Crystal, Symmetry, Case, Functional, Remark, Result, experimental value
ordered Ge0.5Si2.5N4, Pm, "neutral N-site vacancy (site 5 of 8), 28 atoms per supercell", PBEsol, doubtful, net spin moment of the cell 0.417 μB; largest spin moment on one atom 0.026 μB, -
YHoN2, P4/mmm, -, PET-OMat-S (machine-learned potential), -, volume 14.6 Å³ per atom, -
baddeleyite (zirconium dioxide), -, "Hf substitutional on Zr, 1/8 substitution", PBE, -, lattice constant a 5.186 Å; lattice constant b 5.238 Å; lattice constant c 5.375 Å; mean distance from the doped site to its 7 nearest neighbours 2.165 Å; change in volume per atom -0.202 %, -
Al2Ga2CO4, Cc, -, PBE, doubtful: it includes the strain energy of another functional's geometry, energy of mixing from Al4CO4 and Ga4CO4 in the Cmc21 structure -12.23 meV/atom, -
ZnTe, -, "(10-10) film, about 11 Å thick", HSE06, -, calculated smallest direct gap 2.578 eV, -
hafnium ditelluride, P-3m1, -, PBE+D3(BJ), -, lattice constant a 3.879 Å; lattice constant c 6.537 Å; density 8.453 g/cm³; mean distance to the nearest neighbour 2.869 Å; mean spacing of the layers 6.537 Å, "a = 3.949, c = 6.651 Å (octahedral, metal-rich sample)"
ordered TiSi0.75Ge0.25, Fmmm, "neutral Si-site vacancy (next to 4 Si and 8 Ti), relative to the pure elements, supercell of 32 atoms", PET-OMat-S (machine-learned potential), -, defect formation energy 2.04 eV, -
CoPt2NiSi2, R3m, -, LDA, doubtful: it includes the strain energy of another functional's geometry, energy of formation -0.51 eV per atom, -
NbSiC2, P3m1, "Zr substitutional on Nb, 1/9 substitution", PBE, doubtful: it includes the strain energy of another functional's geometry, substitution energy -0.49 eV, -
ordered AlP0.5Sb0.5, R3m, -, HSE06, -, calculated band gap 1.12 eV, -
TaMoCN, P-6m2, "neutral Mo-on-Ta antisite defect (next to 6 N), relative to the pure elements, supercell of 32 atoms", rSCAN, doubtful: it includes the strain energy of another functional's geometry, defect formation energy 0.84 eV, -
delta′-NbN, P63/mmc, "(11-20) surface, 10.4 Å film", PW91, -, density of states within about 0.2 eV of the Fermi level 0.413 states/eV per atom, -